First-principles data

compound & case & method & remark & result \\
\hline
short-circuited TiN(111)/Pca2_1-Hf$_{0.5}$Zr$_{0.5}$O$_{2}$(001)/TiN(111) heterostructure with each electrode terminated by its N plane & 8 cation planes thick, ordered alloy, rock-salt TiN strained to fit the film, abrupt single-domain model, polarization counted from cubic fluorite, with 1/2 O added and 1/2 H added for each outermost cation at its top interface, polarized toward the top interface & LDA on r²SCAN+rVV10 geometries & not checked against measurements; an electrode reconstructed; an electrode reconstructed in the reference capacitor & shift of the top interface's electron barrier from the stoichiometric interface's -1.74 eV \\
Ge(100)-(2×1), with one Cl on each dimer atom, after adsorbing 1.6 O per nm² & reaction O(g) → O(surface), 1.28 nm² cell & RPBE//r²SCAN+rVV10 & r2SCAN+rVV10 missed its lab check on metals; a rebuilt layer, which a real surface needn't reach & mean reaction energy (from zero up to this coverage) -4.75 eV \\
aqueous cleavage of the Si-N bond of Si(NHSiH$_{3}$)$_{2}$(OH)-NHSiH$_{3}$ (a cluster model of silicon nitride) by H$_{2}$O$_{2}$ with its O-O bond intact & 3 further explicit waters, etchant at 1 mol/L, an alternative to the lowest path found, associative path & LC-ωPBE-D3(BJ)/SMD//B3LYP-D4 & this method missed its lab check; ωB97M-V's Si-N barriers are far below those from measured etch rates & Gibbs energy barrier at 25 °C (largest rise from the reactants or any minimum reached first) 99.5 kJ/mol \\
MgO & substitutional Hg on the Mg site, net spin 0 μB at charge 0 and 1 μB at charge -1 & hybrid DFT (HSE06) & such values missed their lab check & relaxation energy (charge 0, from the geometry of charge -1) 1.26 eV; Huang Rhys factor (charge 0, from the geometry of charge -1) 17; effective phonon energy (charge 0, along the 0/-1 configuration coordinate) 71 meV; relaxation energy (charge -1, from the geometry of charge 0) 1.13 eV; Huang Rhys factor (charge -1, from the geometry of charge 0) 15; effective phonon energy (charge -1, along the 0/-1 configuration coordinate) 67 meV \\
beta-Ga$_{2}$O$_{3}$ & O self-interstitial next to substitutional Zr on the Ga site, charge 0, spin 1/2, on the Ga site with 6 O at a mean 2.00 Å, about C1 symmetry, nucleus: Ga with 5 O at 1.86 to 2.00 Å, 2.0 Å from the atom with the most spin & DD-PBE0 on HSE06 geometries & this charge is never the stable one; the isotropic part lacks core polarization & isotropic ⁶⁹Ga hyperfine coupling a -93.4 MHz; axial ⁶⁹Ga hyperfine coupling b (A∥ = a + 2b) -2.38 MHz \\
Ge on Si's site near the interface of SiO2 on Si(001) (model 3) & 1.6 Å into the amorphous SiO2 from interface 2, at a site bonded to 4 O & TASK & one site in one model; shallow levels aren't counted & stable charge across the gap of Si 0.00 e \\
amorphous In-Ga-Zn oxide (In:Ga:Zn = 2:1:2) & Zn atom (bonded to 4 O; 3.26 Å from the defect) at interstitial H (charge +1; as a hydroxyl; nearest metals Zn at 2.5 Å, In at 2.6 Å, In at 2.7 Å, Zn at 2.9 Å and In at 3.1 Å) & LAK on r²SCAN geometries & such values missed their lab check; a learned potential made the glass & quadrupole coupling C_Q of ⁶⁷Zn -25.3 MHz \\
H-passivated Si(001)-(2×1) with rebonded SB step edges & reaction H* + H* → H2(g) (recombinative desorption) at the two atoms of the upper terrace's last dimer (Si-H and Ge-H), 4.73 nm² cell & r²SCAN+rVV10 & this method missed its lab check on barriers & activation barrier 2.21 eV; reverse barrier (from the adsorbed products) 0.45 eV \\
H adatom on H-precovered (5.2 per nm²), Si-terminated NiSi$_{2}$(111) & 1.15 nm² cell & r²SCAN+rVV10//rev-vdW-DF2 & the same calculation in rev-vdW-DF2 missed its lab check on clean surfaces & formation energy (against H2(g)) -0.37 eV; change in adsorption energy from the clean surface (positive if weaker) 0.04 eV \\
the sublimation Fe2(C9H20N3)2(hmds)2(s) → Fe2(C9H20N3)2(hmds)2(g) (C9H20N3 has SMILES CCN(CC)C(=[N-])N(CC)CC) & molecular crystal, space group P-1, 2 formula units per primitive cell & r²SCAN+rVV10//rev-vdW-DF2 & the same calculation in rev-vdW-DF2 missed its lab check on differences between like compounds; the crystal's bond lengths may be wrong, to judge by measurements & static sublimation energy (no vibrations) 193.3 kJ/mol; sublimation enthalpy at 298 K (estimated as the static energy minus 2RT) 188.3 kJ/mol \\
SiH(NMe2)3 adsorbed on bare bixbyite In2O3(111) & coverage 0.56 per nm², intact & HSE06-D3//r²SCAN+rVV10 & not checked against measurements; at best metastable, as a reacted form is lower in r2SCAN+rVV10 & adsorption energy (negative if bound) -1.76 eV \\
amorphous InGaZnO_x (In/Ga/Zn molar ratio 5/1/6) & O atom (bonded to 1 In, 1 Ga and 1 Zn; 3.77 Å from the defect) at an O vacancy holding one H (charge -1; as H on metal; the missing O was bonded to 2 In and 2 Zn; nearest metals Zn at 2.0 Å, In at 2.0 Å, Zn at 2.2 Å, In at 2.4 Å and Zn at 3.1 Å) & HSE06 on r²SCAN geometries & such values missed their lab check; a learned potential made the glass; it may ionize in a larger cell; metals trap two of the electrons, and in HSE06 such forms are almost never as stable as charge +1 & quadrupole coupling C_Q of ¹⁷O 5.27 MHz \\
pristine (111) facet of Ni & ordered monolayer of the thiol C10H5F17S (R-SH → RS* + ½ H2, R = 1H,1H,2H,2H-perfluorodecyl), 2.4 molecules per nm², 1 per cell & optB88-vdW on rev-vdW-DF2 geometries & not checked against measurements & reaction energy per molecule (from the uncoated surface and the gas, negative if favourable) -2.78 eV \\
W monovacancy on the mixed Si–W termination of C11b WSi$_{2}$(110) & ideal cut & RPBE & the same calculation in r2SCAN missed its lab check on pure metals' adatoms; its lowest form is Si vacancy plus Si on W's site; this ideal face wouldn't be stable in equilibrium & migration barrier (along [-110]) 1.81 eV \\
O interstitial near the amorphous Al$_{2}$O$_{3}$/amorphous InGaZn$_{4}$O$_{7}$ interface & 4.3 Å into the amorphous InGaZn4O7 from interface 1, bonded to 1 Ga + 1 In + 2 Zn at charge 0, bonded to 2 Al + 1 In + 1 Zn at charge -2, Fermi level at the VBM of amorphous InGaZn4O7, against O2 molecules & hybrid DFT (HSE06) & one site in one model; its depth differs with its charge; not checked against measurements & formation energy (charge -1) 3.40 eV \\
Gd-doped antipolar orthorhombic Pbca Hf$_{0.5}$Zr$_{0.5}$O$_{2}$ with 12.5% Gd on the cation sites and 3.12% charge-compensating O vacancies on the O sites & clamped to the polar phase's (111) plane at 0% biaxial strain, in its own lowest orientation, one quasi-random Hf14Zr14Gd4O62 cell & DFT (r2SCAN) & not checked against measurements & energy relative to the polar Pca21 film -1.0 meV per formula unit \\
amorphous In-Ga oxide (In:Ga = 1:5) & Ga atom (bonded to 4 O; 2.68 Å from the defect) at interstitial H (charge -1; as a hydroxyl; nearest metals Ga at 2.4 Å, Ga at 2.6 Å, Ga at 2.7 Å, Ga at 2.7 Å and Ga at 2.8 Å) & HSE06 on r²SCAN geometries & such values missed their lab check; a learned potential made the glass; metals trap two of the electrons, and in HSE06 such forms are almost never as stable as charge +1 & quadrupole coupling C_Q of ⁷¹Ga 18.6 MHz \\
heavily doped GaSb (F-43m) with 1.56% substitution of Ga by Ge ([Ge] = 2.7×10²⁰ cm⁻³) & periodic array of neutral dopants, at the undoped r2SCAN+rVV10 lattice, no spin-orbit coupling & DFT (r2SCAN) & not checked against measurements & shift of the valence band edge on doping (aligned at the host's cores) -0.021 eV; spectral weight kept by the valence band edge 100 %; share of the valence band edge on Ge 0.2 % \\
H$_{3}$PO$_{4}$-assisted hydrolysis of the Si-O bond in the Si(CH$_{2}$CH$_{2}$CF$_{3}$)(CH$_{3}$)$_{2}$-OSiH$_{3}$ cluster model of a silylated oxide or low-k film, in aqueous solution & 3 further explicit waters, etchant at 1 mol/L, direct path with no adduct & ωB97M-V/C-PCM//B3LYP-D4 & this method missed its lab check & Gibbs energy of the reactant complex relative to the separated reactants (25 °C) 32.7 kJ/mol; Gibbs energy of the transition state relative to the separated reactants (Si-O forms, Si-O breaks and 2 H transfers, 25 °C) 114.8 kJ/mol; Gibbs energy of the product complex relative to the separated reactants (25 °C) 37.1 kJ/mol \\
zero-bias MIM junction of FE Hf$_{0.5}$Zr$_{0.5}$O$_{2}$(001) (Pca2_1) with Mo(110) on both sides & 8 cation planes thick, ordered alloy, bcc Mo strained to fit the film, abrupt single-domain model, polarization counted from cubic fluorite, with 1/2 F added for each outermost cation at its top interface, polarized away from the top interface & LDA on r²SCAN+rVV10 geometries & not checked against measurements & out-of-plane electric field in the film (negative if it opposes the polarization) 1.3 MV/cm \\
amorphous Ga-Zn oxide (Ga:Zn = 2:1) & Ga atom (bonded to 4 O; 2.12 Å from the defect) at an O vacancy (charge +2; the missing O was bonded to 2 Ga and 1 Zn; nearest metals Ga at 1.9 Å, Ga at 2.1 Å, Zn at 2.5 Å, Ga at 3.4 Å and Ga at 3.5 Å) & HSE06 on r²SCAN geometries & such values missed their lab check; a learned potential made the glass & quadrupole coupling C_Q of ⁷¹Ga -25.2 MHz \\
zero-bias MIM junction of FE Hf$_{0.5}$Zr$_{0.5}$O$_{2}$(111) (Pca2_1) with Ru(0001) on both sides & 6 cation planes thick, ordered alloy, hcp Ru strained to fit the film, abrupt single-domain model, polarization counted from cubic fluorite, with Mo in place of all the outermost cations and 1 O added for each outermost cation at its top interface, polarized away from the top interface, planes counted from the interface that the polarization points away from & r²SCAN+rVV10 & not checked against measurements & out-of-plane polar cation-anion offset in cation plane 1 -0.09 Å; out-of-plane polar cation-anion offset in cation plane 2 0.14 Å; out-of-plane polar cation-anion offset in cation plane 3 0.14 Å; out-of-plane polar cation-anion offset in cation plane 4 0.14 Å; out-of-plane polar cation-anion offset in cation plane 5 0.14 Å; out-of-plane polar cation-anion offset in cation plane 6 0.19 Å \\
AlN & nitrogen–aluminum divacancy, net spin 1 μB at charge +1 and 0 μB at charge 0, in a metastable form at charge 0 & DD-r²SCAN + one-dimensional multiphonon theory with HSE06 coupling & from an extrapolated curve; such values missed their lab check badly, and real capture can be far faster & direct multiphonon capture cross-section at 300 K (hole capture at charge 0) 1.5e-20 cm² \\
GaN & vacancy on the N sublattice next to substitutional Mn on the Ga site, net spin 5 μB at charge 0 and 4 μB at charge -1 & DD-r²SCAN + one-dimensional multiphonon theory with HSE06 coupling & other routes probably dominate; such values missed their lab check badly, and real capture can be far faster & direct multiphonon capture cross-section at 300 K (electron capture at charge 0) 2.6e-17 cm² \\